DFT results

formula; symmetry; theory; ΔEf [eV per atom]
Sr4As2O; I4/mmm; DFT-PBE; -1.61